crystal	symmetry	theory	result
BaCo4InO7	P1, #1	r²SCAN+U	average on-site harmonic force constant for barium 68 N/m; average on-site harmonic force constant for cobalt 226 N/m; average on-site harmonic force constant for indium 241 N/m; average on-site harmonic force constant for oxygen 181 N/m
Ag(NO3)2	P21/c	r²SCAN+rVV10	average on-site harmonic force constant for silver 168 N/m; average on-site harmonic force constant for nitrogen 892 N/m; average on-site harmonic force constant for oxygen 382 N/m
Mg2Sn2As3P	C2	r²SCAN+rVV10	average on-site harmonic force constant for magnesium 97 N/m; average on-site harmonic force constant for tin 173 N/m; average on-site harmonic force constant for arsenic 142 N/m; average on-site harmonic force constant for phosphorus 150 N/m
delta-Pd2Al3	-	DFT (r2SCAN)	average on-site harmonic force constant for palladium 148 N/m; average on-site harmonic force constant for aluminum 114 N/m
Ac4O2S3F2	P-3m1, #164	DFT (r2SCAN)	average on-site harmonic force constant for actinium 164 N/m; average on-site harmonic force constant for oxygen 104 N/m; average on-site harmonic force constant for sulfur 82 N/m; average on-site harmonic force constant for fluorine 94 N/m
NiB	Cmcm	DFT (r2SCAN)	average on-site harmonic force constant for nickel 178 N/m; average on-site harmonic force constant for boron 209 N/m
MnGaB	Cmmm	DFT (r2SCAN)	average on-site harmonic force constant for manganese 204 N/m; average on-site harmonic force constant for gallium 95 N/m; average on-site harmonic force constant for boron 242 N/m
Zr3Si	P4_2/n, #86	DFT (r2SCAN)	average on-site harmonic force constant for zirconium 127 N/m; average on-site harmonic force constant for silicon 151 N/m
Y3In3TiS8	R-3m, #166	r²SCAN+rVV10	average on-site harmonic force constant for yttrium 141 N/m; average on-site harmonic force constant for indium 25 N/m; average on-site harmonic force constant for titanium 119 N/m; average on-site harmonic force constant for sulfur 96 N/m
Pt3Ga7	Im-3m, #229	DFT (r2SCAN)	average on-site harmonic force constant for platinum 177 N/m; average on-site harmonic force constant for gallium 96 N/m
InGa3O6	P-1, #2	DFT (r2SCAN)	average on-site harmonic force constant for indium 299 N/m; average on-site harmonic force constant for gallium 324 N/m; average on-site harmonic force constant for oxygen 244 N/m
Ca4Sn3GeN8	R-3m	DFT (r2SCAN)	average on-site harmonic force constant for calcium 147 N/m; average on-site harmonic force constant for tin 279 N/m; average on-site harmonic force constant for germanium 160 N/m; average on-site harmonic force constant for nitrogen 182 N/m
Sb2Si3O9	P6_3/m, #176	r²SCAN+rVV10	average on-site harmonic force constant for antimony 320 N/m; average on-site harmonic force constant for silicon 742 N/m; average on-site harmonic force constant for oxygen 332 N/m
spinel nickel cobalt sulfide	-	DFT (r2SCAN)	average on-site harmonic force constant for nickel 167 N/m; average on-site harmonic force constant for cobalt 191 N/m; average on-site harmonic force constant for sulfur 183 N/m
MgZrCl6	P-31c	r²SCAN+rVV10	average on-site harmonic force constant for magnesium 93 N/m; average on-site harmonic force constant for zirconium 242 N/m; average on-site harmonic force constant for chlorine 85 N/m
Sr2P7Br	P2_13, #198	DFT (r2SCAN)	average on-site harmonic force constant for strontium 54 N/m; average on-site harmonic force constant for phosphorus 184 N/m; average on-site harmonic force constant for bromine 29 N/m